Calculated properties

At the r2SCAN level, double perovskite NaNd₂IrO₆ shows a bulk over shear modulus of 2.24, a longitudinal sound speed of 5.11 km/s, a transverse sound speed of 2.70 km/s, a mean sound speed of 3.02 km/s, a Debye temperature of 383 K and a minimum lattice thermal conductivity of 1.1 W/(m K). According to r2SCAN, Pt5ZnTe in P4/mmm has a nearest neighbours (Pt–Te) of 2.70 Å, a nearest neighbours (Pt–Pt) of 2.75 Å and a nearest neighbours (Pt–Zn) of 2.75 Å. According to r2SCAN, Sr₂Cu₆P₃ in P6̄2m has a field gradient Vzz (Sr) of 0.60 ×10²¹ V/m², a field gradient's asymmetry (Sr) of 0.00, a quadrupole coupling size (Sr) of 4.40 MHz, a highest NQR line (Sr) of 0.734 MHz, a field gradient Vzz (P) of 1.27 ×10²¹ V/m² and a field gradient's asymmetry (P) of 0.38. According to r2SCAN, Hf₆MoIr₅ in Cmmm has a plasma frequency of 4.96 eV, a rms Fermi velocity of 5.65 ×10⁵ m/s, a resistivity times mean free path of 11.7 ×10⁻¹⁶ Ω m², a lowest plasma frequency of 4.63 eV, a highest plasma frequency of 5.55 eV and a resistivity times mean free path along best axis of 9.58 ×10⁻¹⁶ Ω m². At the r2SCAN+U level, Li2CrSnF6 in P1 shows a net moment of 0.00 μB/atom. According to r2SCAN, LaMnAs₂ in P4/nmm has a calculated band gap of 0.00 eV. At the r2SCAN level, Sr2Rh3PdSn4 in P-4m2 shows a quadrupole coupling size (Pd) of 119 MHz and a highest NQR line (Pd) of 35.6 MHz. At the r2SCAN level, Ca₂NiRh₃Ga₄ in P4̄m2 shows a mean Bader basin volume (Ca) of 13.5 Å³, a mean Bader basin volume (Ni) of 16.1 Å³, a mean Bader basin volume (Rh) of 23.1 Å³ and a mean Bader basin volume (Ga) of 15.9 Å³.